Computed values

At the r2SCAN+rVV10 level, the band of the symmetric C-H stretch of CH3 bonded to N (6 modes per cell) at the reacting site before the step O-Mo(NMe2)3* → O-MoH(NMe2)2* + MeN=CH2 (earlier: Mo(NMe2)4 binds at O-H and loses NMe2 as HNMe2) on α-cristobalite SiO2(101) with 4.9 single silanols per nm² (1.6 nm² cell) shows a mean length of the stretching bonds of 1.099 Å and a Cartesian force constant between the bond's two atoms (along the bond) of 28.2 eV/Å². At the rev-vdW-DF2 level, the band of the C-C stretch of CH bonded to two C (mixed with the bend of CH bonded to two C; the 2nd highest in wavenumber of 3 such; one mode per cell) at the reacting site after the step Si-H* + CoCp2 → Si-C5H5* + CoH(C5H5) on H–Si(100)(2×1) with one Si–H bond per dimer atom (1.2 nm² surface cell) (remark: the product may have lower forms) shows a mean length of the stretching bonds of 1.376 Å.